r2SCAN+rVV10 run on isolated Au adatom on strained Cu(100) (in-plane εxx = εyy = −1.5%) finished: energy change on exchange with a surface atom = 0.275 eV
r2SCAN+rVV10 run on a single Mo adatom on Al(111) under 1.5% of biaxial tension (remark: functionals disagree on its spin) finished: energy change on exchange with a surface atom = -2.115 eV